Calculations on MgTaRu2 (space group P4/mmm) with DFT (PBEsol) yield a minimum optical phonon frequency ω_min at the Γ point (imaginary modes negative) of 107.6 1/cm, an optical reflectance for 589 nm light of 54.71 %, an Im(ñ) at 589 nm of 3.101 and an optical constant n at 193 nm of 1.331.
With PET-MAD-S 1.6 (machine-learned potential), we obtain for rhombohedral Zr7C3N4 (space group R-3m, no. 166) a minimum optical phonon frequency ω_min at the Γ point (imaginary modes negative) of 75.92 1/cm.